Crystal & Symmetry & System & Functional & Remark & Result \\
\hline
BaMg$_{2}$AsBi & #8 & Cm order with 61% unlike pairs & DFT (PBEsol) & - & energy relative to the Cm ordering with 50% unlike pairs -7.774 meV per atom; harmonic mean of the directional hole effective masses 0.180 m_0 \\
Sn$_{2}$SSe$_{3}$ & #8 & Cm order with 46% unlike pairs & r²SCAN+D3(BJ)-ATM & - & energy relative to the Cm ordering with 50% unlike pairs 0.106 meV per atom \\
Cu2ZnSiS3Te & P1 & - & r2SCAN meta-GGA & doubtful: it includes the strain energy of another functional's geometry & energy relative to the Cm ordering with 50% unlike pairs 8.727 meV per atom \\
Ga$_{3}$Al$_{5}$As$_{8}$ & #1 & - & GFN1-xTB (tight binding) & - & energy relative to the Cm ordering with 50% unlike pairs -1.487 meV per atom \\